DFT results

- ZrAl3 (I4/mmm), Ru replacing Zr, tetragonal D0₂₃ phase, Pearson symbol tI16: DFT-PBEsol (remark: not checked against measurements) defect formation energy relative to the lowest-energy Ru site at the Al-rich limit where a native defect becomes spontaneous 0.00 eV, defect formation energy relative to the lowest-energy Ru site at the Zr-rich limit where a native defect becomes spontaneous 1.95 eV, defect formation energy relative to the lowest-energy Ru site, with chemical potentials halfway between their extremes 0.22 eV
- CuAl (C2/m), Ru on Cu's site, the 4i Cu site whose nearest neighbor is Al at 2.49 Å, cell with β = 125°: DFT-PBEsol (remark: not checked against measurements) defect formation energy relative to the lowest-energy Ru site at the Cu-rich limit where a native defect becomes spontaneous 0.00 eV, defect formation energy relative to the lowest-energy Ru site at the Al-rich limit where a native defect becomes spontaneous 0.00 eV, defect formation energy relative to the lowest-energy Ru site, with chemical potentials halfway between their extremes 0.00 eV
- MoSi2 (I4/mmm), Ru on Si's site: DFT-PBEsol (remark: not checked against measurements) defect formation energy relative to the lowest-energy Ru site at the Mo-rich limit where a native defect becomes spontaneous 0.00 eV, defect formation energy relative to the lowest-energy Ru site at the Si-rich limit where a native defect becomes spontaneous 7.89 eV, defect formation energy relative to the lowest-energy Ru site, with chemical potentials halfway between their extremes 3.58 eV
- Al3Nb (I4/mmm), Ru on Al's site, the 2b Al site, D022 structure: DFT-r2SCAN (remark: not checked against measurements) defect formation energy relative to the lowest-energy Ru site at the Al-rich limit where a native defect becomes spontaneous 4.24 eV, defect formation energy relative to the lowest-energy Ru site at the Nb-rich limit where a native defect becomes spontaneous 0.54 eV, defect formation energy relative to the lowest-energy Ru site, with chemical potentials halfway between their extremes 2.05 eV